First-principles data

r2SCAN+rVV10 gives amorphous Y0.55Hf0.45OxNy (N/(N+O) = 0.27) (remark: a learned potential made the glass) a constant-volume specific heat (harmonic approximation, 100 K) of 0.143 J/g·K, a constant-volume specific heat (harmonic approximation, 150 K) of 0.210 J/g·K, a constant-volume specific heat (harmonic approximation, 200 K) of 0.261 J/g·K, a constant-volume specific heat (harmonic approximation, 250 K) of 0.298 J/g·K, a constant-volume specific heat (harmonic approximation, 300 K) of 0.324 J/g·K and a constant-volume specific heat (harmonic approximation, 400 K) of 0.356 J/g·K.